{"compound": "F-terminated m-HfO₂(1̄11) (18.3 F nm⁻²)", "system": "P atom (bonded to 3 H, and to Hf of the surface) of intact adsorbed PH3, coverage = 0.76/nm2", "method": "r2SCAN+rVV10", "remark": "the surface is metastable, as it has a lower form; a bond of the surface opens", "d(P–H) [angstrom]": 1.41, "d(P–Hf_surf) [angstrom]": 2.94, "perpendicular height above the outermost heavy atom of the adsorbate-free substrate [angstrom]": 0.7}